| crystal | space group | system | theory | remark | result | measured |
|---|---|---|---|---|---|---|
| chalcopyrite CdSiAs2 | - | - | r2SCANh | - | computed maximum gap around the Fermi energy 1.536 eV; computed ε(lowest unoccupied) − ε(highest occupied) 1.536 eV | band gap = 1.55 eV (chalcopyrite) |
| In4GaPSb4 | Cm | (010) surface, 8.9 Å film | r2SCAN+D3(BJ) | - | computed band gap 1.11 eV | - |
| BaSrSn3O8 (barium strontium tin oxide) | Cm | - | DFT-HSE06 | - | absorption edge at α = 10 μm⁻¹ 5.279 eV; reflectance R at λ = 589 nm 8.635 %; refractive index at a wavelength of 589 nm 1.832; extinction coefficient k at 589 nm 0.000; refractive index at a wavelength of 193 nm 2.073; extinction coefficient k at 193 nm 0.332 | - |
| Fe-Co compound Fe7Co | Fmmm | (110) face, 4.0 Å thin film | DFT-r2SCAN | - | computed band gap 0.00 eV | - |
| ordered In0.6Ga0.4Te | I4/mmm | - | PET-OMAD-S (machine-learned potential) | - | E_form -0.25 eV/atom | - |
| Li2CdSb | Fm-3m | (110) surface, 7.1 Å film | DFT (LDA) | - | work function φ 3.91 eV | - |
| Ba3Se2Po | P-3m1 | (11-20) face, 9.5 Å thin film | DFT-PBEsol | - | ionization potential 3.88 eV | - |
| RbKNaSb (rubidium potassium sodium antimonide) | F-43m | P_Sb defect, 1 out of 8 | OFR2 | doubtful: it includes the strain energy of another functional's geometry | substitutional energy 0.96 eV | - |
| Sc2MoSi2 (scandium molybdenum silicide) | P4/mbm | - | MS1 | doubtful: it includes the strain energy of another functional's geometry | E_form -0.57 eV/atom | - |
| Ru5PdGa6 | Immm | (001) surface, 6.4 Å film | DFT-HSE06 | doubtful: it includes the strain energy of another functional's geometry | specific surface energy 2.05 J/m2 | - |
| Y8Sb3Te4 | C2/m | Se substituting for Te (site 3 of 3), 1 in 8 | DFT-r2SCAN | - | electronic density of states near the Fermi level (within about 0.4 eV) 0.461 states/eV per atom | - |
| CdZn5O6 (cadmium zinc oxide) | C222 | - | r2SCAN0 | - | computed maximum gap around the Fermi energy 3.049 eV; computed ε(lowest unoccupied) − ε(highest occupied) 3.049 eV | - |
| SiAsS | P-1 | nanosheet, 1 ML | revTPSS | - | hole effective mass mh* harmonically averaged over directions 1.323 m0 | - |
| Ta4Al2CN | P-3m1 | - | HISS | - | electronic density of states near the Fermi level (within about 0.2 eV) 0.215 states/eV per atom | - |
| K2MgH3F | Immm | (100) face, 9.9 Å thin film | SOGGA | - | computed min. direct gap 3.221 eV | - |
| Fe-Pt-Mn-Ni compound FePtMn2Ni4 | Amm2 | - | DFT-r2SCAN | doubtful: it includes the strain energy of another functional's geometry | E_form -0.20 eV/atom | - |
| BaCaCdSb2 (barium calcium cadmium antimonide) | Cmc21 | - | r2SCAN+D3(BJ)-ATM | doubtful: it includes the strain energy of another functional's geometry | E_form -1.07 eV/atom | - |
| UCdO4 (uranium cadmium oxide) | R-3m | Ga_Cd defect, 1 out of 4 | PBEsol+U+D4 | - | net spin magnetisation per cell 1 μB; largest atomic spin magnetic moment 0.883 μB | - |
| Pt-Ni-Ga compound Pt4Ni4Ga | - | slab model of the (100) surface, ~8 Å thick, indexed on the ordered crystal's axes, outermost Ni replaced by Au | DFT-PBEsol | - | electronic density of states near the Fermi level (within about 0.2 eV) 0.973 states/eV per atom | - |
| Y2Cu4AlGe3 (yttrium copper aluminum germanide) | C222 | Zn_Ge defect (5-fold site), 1 out of 9 | DFT-HSE06 | - | substitutional energy 1.07 eV | - |
| CaAu2 | Imma | neutral N interstitial, 24-atom cell | DFT-PBEsol | - | electronic density of states near the Fermi level (within about 0.4 eV) 0.301 states/eV per atom | - |
| La2I5 (lanthanum iodide) | P21/m | (010) face, 8.6 Å thin film | DFT-PBEsol | - | computed band gap 0.31 eV | - |
| FeBiO4 (iron bismuth oxide) | Cmmm | V_O[0] defect (4-fold site), supercell size: 24 atoms, reference: pure elements | OFR2 | doubtful: it includes the strain energy of another functional's geometry | E_form 0.34 eV | - |
| Ba-Pd-Ga-Sn compound Ba2Pd3Ga4Sn | C222 | V_Pd[0] defect (5-fold site), supercell size: 30 atoms, reference: pure elements | DFT-PBEsol | - | E_form 1.61 eV | - |
| LaTa2Ge2C | P4/mmm | - | optB86b-vdW | - | electronic density of states near the Fermi level (within about 0.4 eV) 0.552 states/eV per atom | - |
| Ti-Nb-Sn compound Ti2NbSn | P4/mmm | Mo_Ti defect, 1 out of 16 | DFT-PBEsol | - | electronic density of states near the Fermi level (within about 0.4 eV) 0.794 states/eV per atom | - |
| Ta2Nb4C3 | Cm | neutral Ta vacancy (site 2 of 2), 27-atom cell | mBEEF | - | electronic density of states near the Fermi level (within about 0.4 eV) 0.472 states/eV per atom | - |
| Ag2CuTiS4 | I-42m | Sc substituting for Ti, 1 in 4 | DFT (LDA) | - | electronic density of states near the Fermi level (within about 0.4 eV) 0.614 states/eV per atom | - |
| Sc4InN3 (scandium indium nitride) | P63/mmc | Sc_In[0] defect, supercell size: 48 atoms, reference: pure elements | DFT-PBEsol | - | E_form 1.56 eV | - |
| ordered Cd0.5Hg0.5Te | P3m1 | Cu_Cd defect (site 3 of 3), 1 out of 9 | PET-OMAD-S+D3(BJ) (machine-learned potential) | - | substitutional energy 0.97 eV | - |
| Y6As5S | C2/m | - | HISS | - | electronic density of states near the Fermi level (within about 0.4 eV) 0.143 states/eV per atom | - |
| Ba-Ir-Cu-Au compound Ba8Ir4CuAu3 | R3m | - | DFT-PBEsol | - | electronic density of states near the Fermi level (within about 0.4 eV) 0.724 states/eV per atom; formation energy referenced to the R3m phases of Ba2IrCu and Ba2IrAu 0.101 meV/atom | - |